Task: estimate the DFT (PBE) result for Sn₄Ni₃Ru in R3.
Answer: energy of formation -0.1 eV/atom

Q: What does PET-OMat-S (machine-learned potential) give for FeCo2Pt in C2/m?
A: The energy of formation is 0.0 eV/atom.

Q: What does DFT (LDA) give for AuCu5Cl6 in R3 (remark: doubtful: it relaxed to a cell whose proportions differ from the given one's by over 8%)?
A: The energy of formation is -0.5 eV/atom.

Task: estimate the DFT (PBE) result for InN in P-6m2.
Answer: energy of formation 0.7 eV/atom
Measurements on InN (P63mc) find a formation enthalpy of -4.8 kcal/mol (298 K).

Q: What does SevenNet-0 (machine-learned potential) give for In₄PAs₃ in Cm?
A: The energy of formation is -0.2 eV/atom.

Task: estimate the DFT (PBE) result for ZrWGe2Si2 in C2.
Answer: energy of formation -0.2 eV/atom

Q: What does r2SCAN+D3(BJ) give for orthorhombic SiS₂?
A: The energy of formation is -0.8 eV/atom.
Experimentally, SiS2 (Ibam) has a formation enthalpy of -250.6 kJ/mol, or -0.8658 eV/atom (298 K).

Q: What does DFT (PBEsol) give for Hg₁₃Fe in C2/m?
A: The energy of formation is 0.1 eV/atom.